Within r2SCANh, triclinic lithium thallium tantalum oxide Li15TlTa16O48 (P-1, No. 2) is found to have an atomic volume of 11.5 Å³ per atom.
Within HSE06, rhombohedral barium molybdenum oxide Ba3Mo2O9 (R-3m, No. 166) is found to have an atomic volume of 14.1 Å³ per atom.
Within r²SCAN, monoclinic BeP2 (beryllium diphosphide) (C2/c, No. 15) is found to have an atomic volume of 15.8 Å³ per atom.
orthorhombic titanium osmium germanide TiOsGe (Ima2, No. 46) was studied in r²SCAN, where its atomic volume equals 15.0 Å³ per atom.
Within r²SCAN, tetragonal intermetallic Co2Pd (I4/mmm, No. 139) is found to have an atomic volume of 12.3 Å³ per atom.
tetragonal Ag4BiIn4Te16Zn7 (I-4, No. 82) was studied in HSEsol, where its atomic volume equals 31.4 Å³ per atom.
BaGd2O4 (Pnma) was studied in r²SCAN, where its atomic volume equals 16.1 Å³ per atom.
Within r2SCAN+rVV10, tetragonal intermetallic ZrV2Ga4 (I4/mmm, No. 139) is found to have an atomic volume of 15.4 Å³ per atom.